DFT results

Within revPBE, ordered In0.75Ga0.25Sb (P-43m, No. 215) (remark: doubtful: it includes the strain energy of another functional's geometry) is found to have a ΔH_mix relative to InSb (F-43m) and GaSb (F-43m) of 9.86 meV atom⁻¹. Within PBE, CuAu-ordered In0.5Ga0.5Sb is found to have a ΔH_mix relative to InSb (F-43m) and GaSb (F-43m) of 15.18 meV atom⁻¹.